| crystal | case | theory | remark | result |
|---|---|---|---|---|
| cleavage of AlI₄* into AlI₃* and I* on Al/Cu-terminated η2-CuAl(001) (setting with b shortest and a longest) | - | RPBE//rev-vdW-DF2 | this method puts whole depositions too far uphill | reaction energy E_rxn, non-interacting separate adsorbates -0.34 eV |
| reaction Ru(Me-amd)2(CO)* → Ru(Me-amd)2* + CO* on Al/Ru-terminated RuAl(110) | Me-amd: N,N'-dimethylacetamidinate | rev-vdW-DF2 | this method puts whole depositions too far uphill | reaction energy E_rxn, non-interacting separate adsorbates -0.77 eV |
| pristine (101̄0) facet of β-phase Si₃N₄ | etch step *NH + HCl(g) → Cl (on 1 Si) + *NH-H (HCl splitting its H-Cl bond; once the site has reacted with 1 HCl), 1.32 nm² surface cell | RPBE//r2SCAN+rVV10 | not checked against measurements; other bonds change too | energy change on forming the product from the separated reactants -3.54 eV |
| elementary step CH₃CH* + * → CH₂CH* + H* on Ni₂Al₃(101̄1) with Al termination | - | optB88-vdW//rev-vdW-DF2 | not checked against measurements | reaction energy E_rxn, non-interacting separate adsorbates 0.15 eV |
| the reaction Al(N(CH3)2)(acac)* → Al(acac)* + N(CH3)2* on Al/Cu-terminated θ-CuAl2(101) | acac: acetylacetonate | RPBE//rev-vdW-DF2 | this method puts whole depositions too far uphill | reaction energy E_rxn, non-interacting separate adsorbates 0.50 eV |
| CH₃OH* → CH₃O* + H* on Ru(101̄5) precovered with 0.6 cymene nm⁻² | 1.69 nm² cell, cymene: p-cymene | optB88-vdW//rev-vdW-DF2 | not checked against measurements; the search may have missed a lower arrangement of the layer | reaction energy E_rxn, non-interacting separate adsorbates -0.99 eV |
| amorphous Zn2SiO4 | reaction Si-O + CH3OH → Si-OCH3 + H-O of one molecule with one Si-O bond, at one 1.65 Å bond picked as typical, with the attacked Si bonded to 4 O, and the leaving O to 1 Si and 2 Zn at angles of 90° and 161° to the bond | PBE0-D3(BJ) on r2SCAN+rVV10 geometries | the same calculation in r2SCAN+rVV10 missed its lab check on reaction energies; a learned potential made the glass; other bonds change too; the search is unsure in glasses with a metal; the attacked bond doesn't fully break; includes a lasting rearrangement of the glass | reaction energy ΔE referenced to the isolated molecule and the bare glass, negative if favorable 1.95 eV |
| reaction Hf(CH3O)(MeCp)(CH3)* → Hf(CH3O)(CH3)* + (MeCp)* on Si-terminated HfSi(210) (axes b < c < a) | - | rev-vdW-DF2 | this method puts whole depositions too far uphill | reaction energy E_rxn, non-interacting separate adsorbates 1.00 eV |
| clean Sc₂O₃(111) surface of the bixbyite phase | ligand transfer O* + SF4 → O-SF3* + F*, which hands F to a top Sc atom (originally bonded to 5 O), 1.67 nm² surface cell | ωB97M-V//r2SCAN+rVV10 | not checked against measurements; the ligand ends on another atom | energy of the product relative to the separated reactants -1.86 eV; reaction energy ΔE = E(product) − E(separated reactants), most favorable site found -2.65 eV |
| SiClI_ad → SiCl_ad + I_ad on the (010) facet of ScSi terminated by both Sc and Si (axis lengths c < a < b) | - | r2SCAN+rVV10//rev-vdW-DF2 | not checked against measurements; a bond is so stretched that an adsorbate may be little more than its pieces | reaction energy E_rxn, non-interacting separate adsorbates -1.61 eV |
| bare GaAs(110) | reaction Ga(CH3)3(g) → Ga(CH3)2* + CH3* (dissociative adsorption; Ga(CH3)2 goes to the As atom and CH3 to the Al atom) at two bonded surface atoms (bare Al and bare As), 1.35 nm² surface cell | ωB97M-V//r2SCAN+rVV10 | not checked against measurements | E(product) − E(separated reactants) -1.76 eV |
| elementary step SiH₃CH₃(ads) → SiH₂CH₃(ads) + H(ads) on CH₂CHCH₂-precovered (2.9 nm⁻²) δ-Ni₂Si(100) with Ni termination, indexed in the b < a < c setting | surface cell area 1.05 nm² | rev-vdW-DF2 | not checked against measurements; the layer rearranges into a higher form than its reference, and a lower one may exist | reaction energy E_rxn, non-interacting separate adsorbates -0.11 eV |
| reaction Al(N(CH3)2)* → Al* + N(CH3)2* on Al/Rh-terminated RhAl(110) precovered with 5.9 P per nm² | surface cell area 1.01 nm² | RPBE//rev-vdW-DF2 | this method puts whole depositions too far uphill; the surface itself rearranges | reaction energy E_rxn, non-interacting separate adsorbates 0.99 eV |
| otherwise clean GaN(10-10), with one Sc atom in the nearest like top site that isn't bonded to the site | reaction CH3* + H* → CH4(g) (recombinative desorption) at two bonded surface atoms (Ga-CH3 and N-H), 1.32 nm² cell | r2SCAN+rVV10 | not checked against measurements | reaction energy to the separated products 1.68 eV; pre-desorption reaction energy (to adsorbed products) 1.18 eV; desorption energy of the gas-phase product 0.51 eV |
| (101) surface of α-cristobalite SiO₂ with 4.9 Q³ silanols per nm² | reaction Zn-O-H* + SiH(NMe2)3 → Zn-O-SiH(NMe2)2* + HNMe2 (next cycle's ligand exchange; following O-H* + ZnMe2 → O-ZnMe* + CH4 and then O-ZnMe* + H2O → O-Zn(OH)* + CH4; the grafted Zn is bonded to one O and one OH of the surface), 1.63 nm² supercell | RPBE//r2SCAN+rVV10 | not checked against measurements; the by-product is still bonded; the reference surface relaxed to a lower form | reaction energy from isolated reactants to adsorbed products (before desorption) 0.43 eV; E_des of the gas-phase product -1.00 eV |
| elementary reaction Ti(CH₃)Cl₃(ads) + SiCl₃(ads) → Ti(CH₃)Cl₂(ads) + SiCl₄(ads) on the Si/Ti-terminated (131) surface of C54-TiSi₂ in the a < b < c setting | - | rev-vdW-DF2 | this method puts whole depositions too far uphill | reaction energy E_rxn, non-interacting separate adsorbates 1.66 eV |